Crystal	Symmetry	Functional	Energy of formation [eV/atom]
HfTaIn4	P4/mmm	rev-vdW-DF2	0.0
HfPt2Se5Te	P3m1	vdW-DF3-opt2	-0.7
Ta2GeP	Pc	HSE06	-0.6
Sr2AgCuS4	C2/m, no. 12	HSE06	-1.1